Computed values

Ca on Hf's site next to W on Hf's site in monoclinic HfO2 (space group P21/c) (charge -2, spin 1, about C1 symmetry, nucleus: W with 7 O at 1.97 to 2.21 Å, part of the defect and with the most spin) was studied in DD-PBE0 on HSE06 geometries (remark: transition-metal guests' couplings missed their lab check; the orbital term is left out, and may be large; the isotropic part lacks core polarization), where its axial ¹⁸³W hyperfine coupling b (A∥ = a + 2b) equals 10.4 MHz.
Within PBEsol on HSE06 geometries, the Va_Hf-W_Hf associate in ZrHfO4 (space group Pc) (polar orthorhombic phase, Hf and Zr in alternate (001) planes, charge -3, spin 1/2, about C1 symmetry, nucleus: W with 7 O at 1.82 to 2.32 Å, part of the defect and with the most spin) (remark: transition-metal guests' couplings missed their lab check; the orbital term is left out, and may be large; the isotropic part lacks core polarization) is found to have an axial ¹⁸³W hyperfine coupling b (A∥ = a + 2b) of 30.9 MHz.